{"compound": "NdPdAs", "space_group": "P63/mmc", "method": "r²SCAN", "plasma frequency ωp [eV]": 1.99, "rms electron group velocity at EF [×10⁵ m/s]": 3.35, "figure of merit ρ0λ [×10⁻¹⁶ Ω m²]": 52.5, "lowest plasma frequency ωp [eV]": 1.20, "ωp,max [eV]": 2.28, "ρλ along the most favorable axis [×10⁻¹⁶ Ω m²]": 41.6}
{"compound": "C17H13BrN4O2", "space_group": "P-1", "method": "r²SCAN+rVV10", "⟨V_Bader⟩(C) [Å³]": 9.0, "⟨V_Bader⟩(H) [Å³]": 6.1, "⟨V_Bader⟩(O) [Å³]": 16.9, "⟨V_Bader⟩(N) [Å³]": 14.9, "⟨V_Bader⟩(Br) [Å³]": 34.3}
{"compound": "KLiNp2Te4", "space_group": "Cmcm", "method": "r²SCAN+rVV10", "m(Np) [μB]": 3.85}
{"compound": "Re6RhPt", "space_group": "P-6m2", "method": "r²SCAN", "volume per atom [Å^3/atom]": 14.5}